Calculated properties

Formula; Symmetry; Functional; ε2 at 3 eV excluding the intraband (Drude) term; ε2 at 5 eV excluding the intraband (Drude) term
Pd5ScZn4; No. 123; r2SCAN; 7.9; 7.3